Calculated properties

Calculations on polar orthorhombic (Pca21) HfO2 (clamped to the polar phase's (101) plane at 0% biaxial strain, in its own lowest orientation) with r2SCAN+rVV10 yield an average Bader charge per Hf atom of 2.73 e and an average Bader charge per O atom of -1.37 e.

With r2SCAN with HSE06 band edges, we obtain for the Ta_In defect in monoclinic InAl7N8 (space group #8) (ordered phase of the alloy) a highest thermodynamically stable charge state of 2 e and a lowest thermodynamically stable charge state of 0.00 e.

Calculations on the reaction N(g) → N(surface) on aluminum (111) surface, bare before adsorption, with 7.3 × 10¹⁴ N atoms/cm² adsorbed (simulation cell with a 0.83 nm² cross-section parallel to the surface) with r2SCAN+rVV10 (remark: this method missed its lab check; a rebuilt layer, which a real surface needn't reach) yield a cumulative average reaction energy up to this coverage, starting from zero of -6.58 eV.

Calculations on an ordered monolayer of the phosphonic acid C10H6F17O3P (R-PO(OH)2 → RPO3H* + ½ H2, R = 1H,1H,2H,2H-perfluorodecyl) on clean Mo(110) (molecular coverage 2.86 nm⁻², 1 per periodic cell) with optB88-vdW on rev-vdW-DF2 geometries (remark: not checked against measurements; noisy by about 0.05 eV) yield a bare-substrate work function of 4.84 eV.

Calculations on an In atom (bonded to 5 O; 3.84 Å from the defect) at an O vacancy holding one H (charge -1; as H on metal; the missing O was bonded to 3 In and 1 Zn; nearest metals In at 1.8 Å, In at 2.0 Å, Zn at 2.1 Å, In at 3.2 Å and In at 3.4 Å) in amorphous In-Zn oxide (In:Zn = 2:1) with r2SCAN (remark: such values missed their lab check, which had only other elements; a learned potential made the glass; it may ionize in a larger cell; metals trap two of the electrons, and in HSE06 such forms are almost never as stable as charge +1; includes a lasting rearrangement of the glass) yield a C_Q(¹¹⁵In) of 165 MHz and an asymmetry parameter of the nuclear quadrupole interaction of 0.40.

With LC-ωPBE, we obtain for a threefold-coordinated N with a dangling bond (bonded to three Al) near the Al2O3/Al0.25Ga0.75N(0001) interface (1.1 Å into the Al0.25Ga0.75N from interface 2, the N face, (000-1), of Al0.25Ga0.75N against Al2O3, total charge 0, reaction: N• + H2 → N-H + H) (remark: one path at one site in one model; the start was held apart, and is no minimum; the H2 is bound to the site; the released atom ends up bonded, not free; a doubtful saddle; no saddle lies above both ends; not checked against measurements) a barrier for the forward reaction of 0.00 eV.

Calculations on gaseous GeF(dmamp) (name: (1-dimethylamino-2-methyl-2-propoxo)fluorogermanium) with ωB97M-V//ωB97X-D3(BJ) (remark: the ion is at best metastable) yield a Ge 4p contribution to the orbital occupied by the extra electron in the rearranged anion of 87 %, an O 2p contribution to the orbital occupied by the extra electron in the rearranged anion of 5 % and an rms radius of the added electron's orbital after rearrangement of the anion of 2.1 Å.

Calculations on Y on B's site in zinc-blende BP (space group F-43m) with r2SCAN yield a QTAIM charge of the Y atom with the defect in the +2 charge state of 1.67 e, a QTAIM charge of the Y atom with the defect in the +1 charge state of 1.65 e and a QTAIM charge of the Y atom with the defect in the 0 charge state of 1.65 e.